DFT results

A Cd-on-Ca substitution in calcium scandate (CaSc₂O₄) in Cmcm, #63 (on 1 of 6 sublattice sites) was studied in MGGAC, where its calculated max. energy gap near EF equals 3.685 eV and its calculated occupied-unoccupied gap equals 3.685 eV. Within DD-RSH-CAM, a Se-on-O substitution (site 1 of 2) in MgY₂HfO₆ in R3, #146 (on 1 of 24 sublattice sites) is found to have a calculated max. energy gap near EF of 6.390 eV and a calculated occupied-unoccupied gap of 6.390 eV. KInCl₃ in R3̄, #148 was studied in LDA, where its calculated max. energy gap near EF equals 2.123 eV and its calculated occupied-unoccupied gap equals 2.123 eV. A P-on-S substitution (next to 1 Hf and 2 Sn) in a sheet of HfSnS₄ (6.25% P-doped) was studied in GW (G₀W₀@r2SCAN), where its calculated max. energy gap near EF equals 2.002 eV and its calculated occupied-unoccupied gap equals 2.002 eV. Within HSE06, a neutral P-on-N antisite (site 5 of 5) in Ga5AlN5P in Cm (36-atom cell) is found to have a calculated max. energy gap near EF of 0.929 eV and a calculated occupied-unoccupied gap of 0.929 eV. Ca substituting for Mg in MgZn2Te3 in P21 (1 in 4) was studied in PBEsol, where its calculated max. energy gap near EF equals 1.455 eV and its calculated occupied-unoccupied gap equals 1.455 eV. Within DD-r2SCANH, Zn substituting for C in Ag2CO3 in P21/m (1 in 6) is found to have a calculated max. energy gap near EF of 1.542 eV and a calculated occupied-unoccupied gap of 0.215 eV. Experimentally, undoped Ag2CO3 (monoclinic, P21/m) has a band gap of 2.5 eV. A Ge-on-Al substitution in CaAl₂B₂O₇ in R32, #155 (on 1 of 8 sublattice sites) was studied in HISS, where its calculated max. energy gap near EF equals 4.673 eV, its calculated occupied-unoccupied gap equals 1.913 eV, its total spin moment ms of the cell equals 1 μB and its maximum local spin moment equals 0.189 μB. Within HSE06, InGaF₆ in P3̄1c, #163 is found to have a calculated max. energy gap near EF of 6.886 eV and a calculated occupied-unoccupied gap of 6.886 eV. A S-on-Se substitution in Cs₂Cd₂OSe₂ in C2/m, #12 (on 1 of 8 sublattice sites) was studied in LC-ωPBE, where its calculated max. energy gap near EF equals 7.239 eV and its calculated occupied-unoccupied gap equals 7.239 eV. Within MVS, a Se-on-P substitution in ZnGePAs in I2₁2₁2₁, #24 (on 1 of 8 sublattice sites) is found to have a calculated max. energy gap near EF of 1.213 eV and a calculated occupied-unoccupied gap of 0.000 eV. A neutral Br-site vacancy in Rb₂MgCl₂Br₂ in I4/mmm, #139 (35-atom supercell) was studied in SCAN, where its calculated max. energy gap near EF equals 3.721 eV and its calculated occupied-unoccupied gap equals 0.721 eV.